Ti₂Ir₂Sn (space group P4/mbm), V_Sn⁰ center, 30-atom cell, μ_i = μ_i(pure element) by r²SCAN -> formation energy E_f 2.25 eV
BeP2 (space group P21/c), neutral H interstitial, 24-atom cell, Be-rich by r²SCAN -> formation energy E_f 1.78 eV
Ti₃Rh₄Au (space group R3̄m), V_Au⁰ center, 32-atom cell, μ_i = μ_i(pure element) by mBEEF (remark: doubtful: it includes the strain energy of another functional's geometry) -> formation energy E_f 1.68 eV
Mg₂Cd₃HgTe₆ (space group P4̄m2), Mgᵢ⁰ center, 24-atom cell, μ_i = μ_i(pure element) by r²SCAN (remark: doubtful) -> formation energy E_f -0.40 eV
ordered Sn₀.₃₇₅Ge₀.₅₆₂₅Si₀.₀₆₂₅ (space group Cm), V_Ge⁰ center (site 9 of 9), 32-atom cell, μ_i = μ_i(pure element) by BEEF-vdW (remark: doubtful: it includes the strain energy of another functional's geometry) -> formation energy E_f 0.75 eV
Sr₂Zn₂Sb₂O (space group P6₃/mmc), V_O⁰ center, 42-atom cell, μ_i = μ_i(pure element) by r²SCAN+D3(BJ) -> formation energy E_f 4.14 eV
SnCl₂ (space group C2/m), Snᵢ⁰ center, in the chlorine-rich limit, using a cell of 27 atoms by r²SCAN+rVV10 -> formation energy E_f 4.66 eV
CaIn₂SnO₆ (space group R3), Fᵢ⁰ center, 30-atom cell, μ_i = μ_i(pure element) by LDA (remark: doubtful: it includes the strain energy of another functional's geometry) -> formation energy E_f -0.36 eV
ScHf₄N₄ (space group I4/m), V_N⁰ center, 36-atom cell, μ_i = μ_i(pure element) by r²SCAN (remark: doubtful) -> formation energy E_f 4.01 eV
Sc₃Pd₄Ag (space group R3̄m), V_Pd⁰ center (next to 3 Ag, 6 Pd and 5 Sc), 32-atom cell, μ_i = μ_i(pure element) by MACE-MPA-0 (machine-learned potential) -> formation energy E_f 1.47 eV
Co₃Zn (space group P6̄m2), V_Co⁰ center (next to 9 Co and 3 Zn), in the zinc-rich limit, using a cell of 36 atoms by r²SCAN+rVV10 -> formation energy E_f 1.75 eV
TiNbMoCo (space group F-43m), neutral Co vacancy, 32-atom cell, from the pure elements by r²SCAN (remark: doubtful) -> formation energy E_f 2.54 eV